Computed values

According to r2SCAN meta-GGA, Cu3HfO5 (#8) has a magnetization M of 0.00 μ_B/atom.

At the r2SCAN meta-GGA level, CrMn4C3 (Cmcm) shows a mass density of 6.48 g/cm3, a formation energy with respect to competing phases of 64 meV atom⁻¹, a cohesive energy of 4.90 eV/atom and a DOS at the Fermi level of 0.35 per eV per atom.

According to r2SCAN meta-GGA, ZnZrO3 (#4) has a mass density of 5.79 g/cm3, a formation energy with respect to competing phases of 45 meV atom⁻¹ and a cohesive energy of 5.99 eV/atom.

At the r2SCAN meta-GGA level, Ta2MoC2 (#123) shows a mass density of 13.19 g/cm3, a formation energy with respect to competing phases of -18 meV atom⁻¹, a cohesive energy of 7.93 eV/atom and a DOS at the Fermi level of 0.36 per eV per atom.

According to r2SCAN meta-GGA, PdSi3 (P31m) (no spin) has a V/N of 18.1 Å³ per atom.

According to r²SCAN+rVV10, WBi (#10) has a mass density of 13.16 g/cm3, a formation energy with respect to competing phases of 63 meV atom⁻¹, a cohesive energy of 5.41 eV/atom and a DOS at the Fermi level of 0.29 per eV per atom.

According to r²SCAN+U, CaMn2F6 (#164) has an E(lowest non-FM order) − E(FM) of -5 meV per magnetic atom.

At the r2SCAN meta-GGA level, HfCrAs (#189) shows a mass density of 10.36 g/cm3, a formation energy with respect to competing phases of 130 meV atom⁻¹, a cohesive energy of 4.88 eV/atom and a DOS at the Fermi level of 0.63 per eV per atom.